Calculated properties

AlO$_6$Sr$_2$Ta (P4/mmm) by r²SCAN => ΔE$_f$ -3.35 eV per atom